Within r²SCAN, Si3Ge (P-4m2) with Sb on 3.12% of the Ge sites (3.8×10²⁰ cm⁻³) (ordered alloy, periodic array of neutral dopants, at the undoped r2SCAN lattice, site symmetry -42m) (remark: not checked against measurements) is found to have an average first-shell distance around antimony of 2.564 angstrom, an off-site displacement of the antimony atom of 0.00 angstrom and a mean radius R1 of the replaced atom's first coordination shell in the dopant-free host of 2.396 angstrom. Within r²SCAN, antimony-doped P6₃mc ZnO with 1.39% substitution on the zinc sublattice (5.9×10²⁰ dopant atoms/cm³) (neutral dopants in a periodic supercell, lattice constants fixed at the undoped r2SCAN values, 3m site symmetry) (remark: not checked against measurements; another form is close in energy, and other methods may prefer it) is found to have an average first-shell distance around antimony of 2.127 angstrom, a shortest nearest-neighbour bond length at the antimony atom of 2.091 angstrom, a longest Sb nearest-neighbor bond length of 2.233 angstrom, an off-site displacement of the antimony atom of 0.10 angstrom, a mean radius R1 of the replaced atom's first coordination shell in the dopant-free host of 1.973 angstrom and a mean linear eigenstrain of the cell of 0.266 %. SiGe (F-43m) at a substitutional Sb doping level of 3.7×10²⁰ cm⁻³ (Si-site dopant fraction x = 1.56%) (chemically ordered alloy, ordered neutral dopants, lattice constants fixed at pristine r2SCAN values, dopant site symmetry -43m) was studied in r²SCAN (remark: not checked against measurements), where its average first-shell distance around antimony equals 2.612 angstrom, its off-site displacement of the antimony atom equals 0.00 angstrom and its mean radius R1 of the replaced atom's first coordination shell in the dopant-free host equals 2.402 angstrom.